First-principles data

Pca2_1 Hf0.5Zr0.5O2 (101) slab in vacuum (8 cation layers), polar axis along c, alternating Hf/Zr layers, 1 F⁻ added to the positive face and 1 F substituted for O on the negative face per 1×2 cell (74 Å²) / r2SCAN+rVV10 (remark: not checked against measurements) / mean Bader charge of the cations in cation layer 7 from the face the polarization points toward 2.67 e / mean Bader charge of the cations in cation layer 8 from the face the polarization points toward 2.61 e
Pca2_1 ZrO2 (011) slab in vacuum (8 cation layers), bulk P along [001], H2O surface density of 3 per 38 Å² on each of the two faces / r2SCAN+rVV10 (remark: not checked against measurements) / mean Bader charge of the cations in cation layer 7 from the face the polarization points toward 2.68 e / mean Bader charge of the cations in cation layer 8 from the face the polarization points toward 2.70 e
Pca2_1 HfO2 (110) slab in vacuum (8 cation layers), polar axis along c, each face with 1 extra O in peroxide form per 36 Å² surface cell / r2SCAN+rVV10 (remark: not checked against measurements) / cation Bader charge averaged over cation layer 7 (layer 1 at the face with the higher vacuum level) 2.65 e / cation Bader charge averaged over cation layer 8 (layer 1 at the face with the higher vacuum level) 2.60 e
free-standing wurtzite (P6_3mc) ZnO(11-20) slab with 10 cation layers, double-sided H2O adsorption, 2 per side per 29 Å² cell / r2SCAN+rVV10 (remark: not checked against measurements; sensitive to the arrangement of H) / cation Bader charge averaged over cation layer 7 (layer 1 at the face with the higher vacuum level) 1.27 e / cation Bader charge averaged over cation layer 8 (layer 1 at the face with the higher vacuum level) 1.27 e / cation Bader charge averaged over cation layer 9 (layer 1 at the face with the higher vacuum level) 1.27 e / cation Bader charge averaged over cation layer 10 (layer 1 at the face with the higher vacuum level) 1.30 e